At the HSE06 level, monoclinic CsMnTc2O8 (C2/m, #12) shows a computed E_g (one spin channel) of 2.43 eV. At the r²SCAN level, cubic cesium monosilicide (CsSi) (P-43n, #218) shows a density of states effective mass for electrons of 2.4 m₀, a 300 K effective density of conduction-band states N_C of 9.1e+19 cm^-3, an energy difference between the first and second conduction bands of 0.00 eV, a m_h* of 7.5 m₀, a m_h* (DOS) of 11 m₀ and a hole effective density of states (Nv) at 300 K of 9.3e+20 cm^-3. According to r²SCAN, monoclinic YRuSi2 (P2_1/m, #11) has an average net Bader charge per Y atom of 1.69 e, an average net Bader charge per Ru atom of -1.46 e and an average net Bader charge per Si atom of -0.12 e. At the r2SCAN+U shifted to the HSE06 gap level, NaCrHf2F11 (P-1) shows a n(0) of 1.46, an optical dielectric constant of 2.14, a refractive index at a wavelength of 589 nm of 1.47, a Δn(λ → ∞) of 0.024, a Δn(589 nm) of 0.026 and a ν_d of 81. According to r²SCAN, hexagonal ScNb3S6 (P6_322, #182) has an average net Bader charge per Sc atom of 1.83 e, an average net Bader charge per Nb atom of 1.52 e and an average net Bader charge per S atom of -1.07 e. According to r²SCAN, tetragonal BaNiAl6 (P4/mmm, #123) has an absolute value of the nuclear quadrupole coupling constant of nickel of 3.80 MHz and a highest Ni NQR frequency of 1.90 MHz. At the r2SCAN+rVV10 level, triclinic TlHg2TcCl8 (P-1, #2) shows a m_h* (DOS) of 5.9 m₀, a hole effective density of states (Nv) at 300 K of 3.6e+20 cm^-3 and an energy separation to the next valence band of the same spin of 0.61 eV. According to r2SCAN+U shifted to the HSE06 gap, rhombohedral manganese(III) oxide (Mn2O3) (R-3, #148) has an ordinary index n_o at 589 nm (E ⊥ c) of 3.02 and a refractive index for 589 nm light polarised parallel to the c-axis of 3.00. Experimentally, Mn2O3 (Ia-3) has a refractive index of 2.33 (at 589 nm, only one index listed). Experimentally, Mn2O3 (phase not stated) has a refractive index of 2.35.